First-principles data

formula, system, theory, remark, result
amorphous In-Ga-Zn oxide (In:Ga:Zn = 2:1:3), "O atom (bonded to 2 Ga and 1 Zn; 3.09 Å from the defect) at an O vacancy (charge 0; the missing O was bonded to 2 In and 2 Zn; nearest metals In at 1.3 Å, Zn at 2.1 Å, In at 2.4 Å, Zn at 3.1 Å and Zn at 3.1 Å)", HSE06 on r2SCAN geometries, such values missed their lab check; a learned potential made the glass, nuclear quadrupole coupling constant C_Q of ¹⁷O 5.15 MHz
α-cristobalite SiO₂(101) at a hydroxyl coverage of 4.9 nm⁻² (one OH per silanol Si), "reaction O-SiH2(NHtBu)* + MeOH → O-SiH2(OMe)* + tBuNH2 (co-reactant's ligand exchange; following O-H* + SiH2(NHtBu)2 → O-SiH2(NHtBu)* + tBuNH2; the grafted Si is bonded to one O of the surface), 1.63 nm² cell", r2SCAN+rVV10, not checked against measurements, "E_ads before reaction (negative = bound) -0.86 eV; reaction energy after byproduct desorption, relative to the separated reactants -0.14 eV; reaction energy ΔE at the best site sampled, with reactants and products at infinite separation -0.26 eV"